DFT results

compound  symmetry  case  theory  distance from S to its farthest first-shell neighbor [Å]  volume strain ε_V [%]
MoReS4  P21/m  at 4 GPa  r2SCAN+D3(BJ)  2.486  -6.594